Simulation summary

surface-bound B atom on the Al-terminated Al3Ti(110) slab, most favorable site, 1.4 B atoms nm⁻² | rev-vdW-DF2 | vibrational wavenumber of B in the frozen host (lowest of its three modes): 312 1/cm | middle of three vibrational eigenfrequencies with only the B atom free to move: 448 1/cm | ν_max(B) (highest of 3 modes, fixed host): 464 1/cm
B/Ru(10-10) penetration TS, between the most favorable on-surface site and the most favorable site in the first 2.15 Å below the surface, 1.4 B atoms/nm² | rev-vdW-DF2 | frequency ν of the softer of the two B vibrations perpendicular to the diffusion path, host held fixed: 442 1/cm | frozen-host vibration frequency of the boron atom for the harder of its two modes transverse to the path: 657 1/cm
B occupying an interstitial site under the Ni-terminated (100) surface of delta-Ni2Si, cell axes with b < a < c, 1.9 B/nm², most stable site within the top 2.15 Å | rev-vdW-DF2 | vibrational wavenumber of B in the frozen host (lowest of its three modes): 324 1/cm | middle of three vibrational eigenfrequencies with only the B atom free to move: 410 1/cm | ν_max(B) (highest of 3 modes, fixed host): 506 1/cm